Calculated properties

crystal & space group & method & magnetic moment [μB/atom] \\
\hline
CuRuO4 & Pnc2 & r2SCAN+U & 0.0 \\